DFT results

compound; space group; system; method; V/N [Å^3/atom]
C54 RuAl2; -; -1.5% axial strain in the [010] direction; MACE-MPA-0 (machine-learned potential); 13.7
Na3RbAg2Bi2; Pm, monoclinic; -; PET-OMat-S (machine-learned potential); 31.8
Ga3AlAs2Sb2; P3m1, trigonal; (11-20) in-plane biaxial strain of -3%; LDA; 24.0
Rh3Ag2Sb; P-3m1, trigonal; (0001) in-plane biaxial strain of -1.2%; HSE06; 15.4
Hg2As3Br; C2/c, monoclinic; -; r2SCAN; 26.1
Ru2Al3; I4/mmm, tetragonal; (110) in-plane biaxial strain of -4.5%; PBEsol; 12.6
NaYSeTe; I2_12_12_1, orthorhombic; -; SevenNet-0 (machine-learned potential); 34.2
Sc2ZrGa; Pmmm, orthorhombic; -; PET-OMat-S (machine-learned potential); 21.2